DFT results

At the rev-vdW-DF2 level, the reaction Mo(C6H6)2* → Mo(cyclo[CCHCHCHCHCH])(C6H6)* + H* on Mo(110) precovered with 4.6 O per nm² (cell cross-section 1.75 nm^2) shows a C-H bond length in the transition state (breaking bond) of 1.65 Å, a ν_imag of the transition state (magnitude, slab frozen) of 1091 1/cm, a net Bader charge of the adsorbate at the transition state of -0.78 e and a ZPE(TS) − ZPE(reactant state) of -0.17 eV.

At the rev-vdW-DF2 level, the reaction CH₃C(CH)CH₂* + O* → CH₂C(CH)CH₂* + OH* on the Ru(101̄5) surface shows a C-H bond length in the transition state (breaking bond) of 1.49 Å, a TS H···O distance (bond formation) of 1.33 Å, a ν_imag of the transition state (magnitude, slab frozen) of 1486 1/cm, a net Bader charge of the adsorbate at the transition state of -1.34 e and a ZPE(TS) − ZPE(reactant state) of -0.16 eV.

According to rev-vdW-DF2, the reaction CH2CHCHCH2O* → CH2CHCHCHO* + H* on Ir(211) has a C-H bond length in the transition state (breaking bond) of 1.48 Å, a ν_imag of the transition state (magnitude, slab frozen) of 855 1/cm, a net Bader charge of the adsorbate at the transition state of -0.43 e and a ZPE(TS) − ZPE(reactant state) of -0.17 eV.

According to rev-vdW-DF2, the bond-breaking step CH₃OH* → CH₂OH* + hydrogen adatom on rhodium (111) with a preadsorbed CO density of 9.9 nm⁻² (cell cross-section 1.01 nm^2) (remark: the barrier may be too high, as the path starts above the reactants' lowest state) has a C-H bond length in the transition state (breaking bond) of 1.77 Å, a ν_imag of the transition state (magnitude, slab frozen) of 778 1/cm, a net Bader charge of the adsorbate at the transition state of 0.41 e and a ZPE(TS) − ZPE(reactant state) of -0.17 eV.